Calculated properties

r2SCAN meta-GGA gives a recoiling O atom in Al₂O₃ (aluminum(III) oxide) (corundum structure, PKA coordinated by 4 Al, 190-atom supercell, T = 0 K, recoil direction about 3° from [112̄0] and 24° from the direction to a bonded neighbor, impact parameter 0.2 Å with the O atom 4.8 Å ahead, single trajectory at a PKA energy of 42.8 eV) (remark: not checked against measurements) an energy stored in the relaxed damage of 11.68 eV.

RPBE on r2SCAN geometries gives a recoiling N atom in Si₃N₄ (trisilicon tetranitride) (beta-Si₃N₄ lattice, 182 atoms, 0 K, site with 3 Si nearest neighbours and on no triad axis, knock-on direction ca. 3° from antiparallel to one outgoing bond vector, at 54° to an outgoing bond vector and 93° to the c axis, extrapolating to pass 0.2 Å from an N site after 4.2 Å, single run at recoil energy 20.6 eV) (remark: not checked against measurements) an energy stored in the relaxed damage of 9.60 eV.